Formula  Symmetry  Theory  Formation energy [eV/atom]  lab value
triclinic Nb₂SeO₆  P1  r2SCAN+rVV10  -2.38  -
monoclinic TiWO₅  P2₁/c  r2SCAN  -2.72  -
monoclinic AlGe₃N₅  C2/m  HSE06  -0.36  -
monoclinic InGe₃N₅  Pc  r2SCAN  -0.12  -
LaN  Pm-3m  r2SCAN  -0.93  LaN (Fm-3m): formation enthalpy -72 kcal/mol (298 K)
triclinic BiMo₂O₇  P1̄  r2SCAN+rVV10  -1.88  -
rhombohedral Mn₂O₃  R3̄  r2SCAN+U  -1.95  Mn2O3 (phase not stated): formation enthalpy -959 kJ/mol (298 K)
monoclinic SrC₃  C2/m  r2SCAN+rVV10  -0.13  -